{"formula": "FrNaH2", "sg": "P4/nmm", "case": "(100) face, 9.0-Å-thick slab", "xc": "HISS", "electron affinity [eV]": 0.8}
{"formula": "MgO", "sg": "P63mc", "case": "(11-20) face, 4.9-Å-thick slab", "xc": "TM", "electron affinity [eV]": 2.7, "experimental value": "MgO (Fm-3m): electron affinity = 1 eV"}
{"formula": "Na3H2I", "sg": "Immm", "case": "(100) face, 8.6-Å-thick slab", "xc": "hybrid DFT (HSE06)", "electron affinity [eV]": 1.0}
{"formula": "InAlBP3", "sg": "P3m1", "case": "(11-20) face, 3.7-Å-thick slab", "xc": "r2SCAN+D4", "electron affinity [eV]": 4.0}
{"formula": "SbAt3", "sg": "R-3", "case": "nanosheet, 2-layer slab", "xc": "r2SCAN+D3(BJ)", "electron affinity [eV]": 4.0}
{"formula": "LaCrOSe2", "sg": "C2/m", "case": "(010) face, 3.9-Å-thick slab", "xc": "hybrid DFT (HSE06)", "remark": "doubtful", "electron affinity [eV]": 4.9}
{"formula": "CaGeO3 perovskite", "sg": "Pnma", "case": "(100) face, 5.3-Å-thick slab", "xc": "hybrid DFT (HSE06)", "electron affinity [eV]": 2.2}
{"formula": "BaGeOsO6", "sg": "P312", "case": "(11-20) face, 7.7-Å-thick slab", "xc": "DFT (r2SCAN)", "electron affinity [eV]": 5.0}
{"formula": "Rb2PdCl3I", "sg": "Amm2", "case": "(110) face, 6.2-Å-thick slab", "xc": "sX-LDA", "electron affinity [eV]": 3.9}
{"formula": "Cd4ZnSe2Te3", "sg": "R3m", "case": "(11-20) face, 6.6-Å-thick slab", "xc": "optPBE-vdW", "electron affinity [eV]": 4.2}
{"formula": "Pb3S2Br2", "sg": "C2/m", "case": "(001) face, 7.6-Å-thick slab", "xc": "hybrid DFT (HSE06)", "electron affinity [eV]": 3.6}
{"formula": "CoAsO4", "sg": "C2/m", "case": "nanosheet, 4-layer slab", "xc": "DFT (LDA)", "electron affinity [eV]": 6.4}